Computed values

| formula | system | theory | remark | result |
|---|---|---|---|---|
| amorphous In-Zn mixed oxide with a molar In-to-Zn ratio of 1:5 | O atom (bonded to 1 In and 3 Zn; 3.57 Å from the defect) at an O vacancy holding one H (charge -1; as H on metal; the missing O was bonded to 2 In and 1 Zn; nearest metals In at 1.7 Å, Zn at 1.8 Å, In at 2.6 Å, Zn at 2.8 Å and In at 3.0 Å) | DFT (r2SCAN) | not checked against measurements; a learned potential made the glass; it may ionize in a larger cell; metals trap two of the electrons, and in HSE06 such forms are almost never as stable as charge +1; without the cell's charged background, about 0.2 eV higher per unit of positive charge; with the core hole its sign may differ | initial-state O 1s binding-energy shift (relative to its element's mean in the defect-free film) 0.27 eV; initial-state O 1s binding-energy shift (relative to the same atom without the defect) -0.05 eV |
| amorphous Ga-Zn oxide (Ga:Zn = 2:1) | O atom (bonded to 1 Ga and 2 Zn; 3.22 Å from the defect) at an O vacancy (charge +2; the missing O was bonded to 2 Ga and 1 Zn; nearest metals Zn at 2.2 Å, Ga at 2.7 Å, Ga at 3.3 Å, Ga at 3.5 Å and Zn at 3.5 Å) | DFT (r2SCAN) | not checked against measurements; a learned potential made the glass; without the cell's charged background, about 0.2 eV higher per unit of positive charge; with the core hole its sign may differ | initial-state O 1s binding-energy shift (relative to its element's mean in the defect-free film) -0.40 eV; initial-state O 1s binding-energy shift (relative to the same atom without the defect) 0.38 eV |
| amorphous In-Zn mixed oxide with a molar In-to-Zn ratio of 1:2 | O atom (bonded to 3 In and 2 Zn; to 2 In and 2 Zn without the defect; 3.18 Å from the defect) at an O vacancy holding one H (charge +1; as H on metal; the missing O was bonded to 3 In and 2 Zn; nearest metals Zn at 1.9 Å, In at 2.1 Å, In at 2.5 Å, In at 2.7 Å and Zn at 2.7 Å) | DFT (r2SCAN) | not checked against measurements; a learned potential made the glass; without the cell's charged background, about 0.2 eV higher per unit of positive charge; with the core hole its sign may differ | initial-state O 1s binding-energy shift (relative to its element's mean in the defect-free film) 0.37 eV; initial-state O 1s binding-energy shift (relative to the same atom without the defect) 0.34 eV |
| amorphous In-Zn mixed oxide with a molar In-to-Zn ratio of 5:1 | O atom (bonded to 3 In and 1 Zn; 3.00 Å from the defect) (the higher in shift of 2 such) at an O vacancy (charge +2; the missing O was bonded to 1 In and 2 Zn; nearest metals In at 2.2 Å, Zn at 2.3 Å, Zn at 2.5 Å, In at 3.2 Å and In at 3.7 Å) | DFT (r2SCAN) | not checked against measurements; a learned potential made the glass; without the cell's charged background, about 0.2 eV higher per unit of positive charge; with the core hole its sign may differ | initial-state O 1s binding-energy shift (relative to its element's mean in the defect-free film) 0.60 eV; initial-state O 1s binding-energy shift (relative to the same atom without the defect) 0.44 eV |
| amorphous In-Ga mixed oxide with a molar In-to-Ga ratio of 1:2 | O atom (bonded to 2 In and 1 Ga; 3.77 Å from the defect) at interstitial H (charge -1; as a hydroxyl; nearest metals In at 2.5 Å, In at 2.5 Å, In at 2.5 Å, Ga at 2.9 Å and Ga at 3.1 Å) | DFT (r2SCAN) | not checked against measurements; a learned potential made the glass; metals trap two of the electrons, and in HSE06 such forms are almost never as stable as charge +1; includes a lasting rearrangement of the glass; without the cell's charged background, about 0.2 eV higher per unit of positive charge; with the core hole its sign may differ | initial-state O 1s binding-energy shift (relative to its element's mean in the defect-free film) -0.44 eV; initial-state O 1s binding-energy shift (relative to the same atom without the defect) -0.11 eV |
| amorphous In-Zn mixed oxide with a molar In-to-Zn ratio of 2:1 | O atom (bonded to 2 In and 2 Zn; 2.88 Å from the defect) at an O vacancy holding one H (charge +1; as H on metal; the missing O was bonded to 3 In and 1 Zn; nearest metals In at 2.0 Å, Zn at 2.2 Å, In at 2.2 Å, In at 2.7 Å and Zn at 3.3 Å) | DFT (r2SCAN) | not checked against measurements; a learned potential made the glass; without the cell's charged background, about 0.2 eV higher per unit of positive charge; with the core hole its sign may differ | initial-state O 1s binding-energy shift (relative to its element's mean in the defect-free film) 0.11 eV; initial-state O 1s binding-energy shift (relative to the same atom without the defect) 0.24 eV |
| a-InGaZnO (In:Ga:Zn = 2:1:2) | O atom (bonded to 2 In, 1 Ga and 1 Zn; 3.84 Å from the defect) at an O vacancy holding one H (charge -1; as H on metal; the missing O was bonded to 1 In, 1 Ga and 1 Zn; nearest metals Ga at 1.8 Å, Zn at 1.9 Å, Zn at 2.5 Å, In at 2.7 Å and Ga at 3.6 Å) | DFT (r2SCAN) | not checked against measurements; a learned potential made the glass; it may ionize in a larger cell; metals trap two of the electrons, and in HSE06 such forms are almost never as stable as charge +1; without the cell's charged background, about 0.2 eV higher per unit of positive charge; with the core hole its sign may differ | initial-state O 1s binding-energy shift (relative to its element's mean in the defect-free film) 0.23 eV; initial-state O 1s binding-energy shift (relative to the same atom without the defect) -0.19 eV |
| amorphous In-Ga-Zn oxide (In:Ga:Zn = 1:4:1) | O atom (bonded to 1 In and 2 Ga; 3.48 Å from the defect) at an O vacancy holding one H (charge +1; as H on metal; the missing O was bonded to 1 In and 2 Ga; nearest metals Ga at 2.0 Å, In at 2.1 Å, Ga at 2.2 Å, Ga at 3.1 Å and In at 3.6 Å) | DFT (r2SCAN) | not checked against measurements; a learned potential made the glass; without the cell's charged background, about 0.2 eV higher per unit of positive charge; with the core hole its sign may differ | initial-state O 1s binding-energy shift (relative to its element's mean in the defect-free film) -0.20 eV; initial-state O 1s binding-energy shift (relative to the same atom without the defect) -0.06 eV |
| amorphous Ga-Zn mixed oxide with a molar Ga-to-Zn ratio of 1:2 | O atom (neighbours Zn at 1.94 Å (which has 4 O), Ga at 1.95 Å (5 O), Zn at 2.00 Å (5 O), Zn at 2.06 Å (5 O)), quenched sample no. 3, free of defects | DFT (r2SCAN) | not checked against measurements; a learned potential made the glass | initial-state O 1s binding-energy shift (relative to its element's mean in the defect-free film) -0.37 eV |
| amorphous In-Ga-Zn oxide (In:Ga:Zn = 3:1:1) | O atom (bonded to 4 In; 3.35 Å from the defect) at interstitial H (charge -1; as a hydroxyl; nearest metals Zn at 2.6 Å, In at 2.9 Å, In at 2.9 Å, Ga at 3.0 Å and In at 3.1 Å) | DFT (r2SCAN) | not checked against measurements; a learned potential made the glass; it may ionize in a larger cell; metals trap two of the electrons, and in HSE06 such forms are almost never as stable as charge +1; without the cell's charged background, about 0.2 eV higher per unit of positive charge; with the core hole its sign may differ | initial-state O 1s binding-energy shift (relative to its element's mean in the defect-free film) -0.09 eV; initial-state O 1s binding-energy shift (relative to the same atom without the defect) -0.20 eV |
| amorphous In-Ga oxide (In:Ga = 1:1) | O atom (bonded to 1 In and 2 Ga; 3.62 Å from the defect) at an O vacancy with one H 3.3 Å away (charge -1; as H on metal; the missing O was bonded to 1 In and 2 Ga; the metals nearest to the vacant site are In at 1.5 Å, Ga at 1.7 Å, Ga at 2.7 Å, Ga at 3.5 Å and In at 3.7 Å) | DFT (r2SCAN) | not checked against measurements; a learned potential made the glass; metals trap two of the electrons, and in HSE06 such forms are almost never as stable as charge +1; without the cell's charged background, about 0.2 eV higher per unit of positive charge; with the core hole its sign may differ | initial-state O 1s binding-energy shift (relative to its element's mean in the defect-free film) 0.31 eV; initial-state O 1s binding-energy shift (relative to the same atom without the defect) -0.11 eV |
| amorphous In-Ga oxide (In:Ga = 1:5) | O atom (bonded to 3 Ga; 3.13 Å from the defect) at an O vacancy with two H 4.2 and 7.2 Å away (charge +2; as one H on metal and a hydroxyl; the missing O was bonded to 3 Ga; the metals nearest to the vacant site are Ga at 1.9 Å, Ga at 2.2 Å, Ga at 2.3 Å, Ga at 3.0 Å and Ga at 3.0 Å) | DFT (r2SCAN) | not checked against measurements; a learned potential made the glass; without the cell's charged background, about 0.2 eV higher per unit of positive charge; with the core hole its sign may differ | initial-state O 1s binding-energy shift (relative to its element's mean in the defect-free film) -0.35 eV; initial-state O 1s binding-energy shift (relative to the same atom without the defect) 0.21 eV |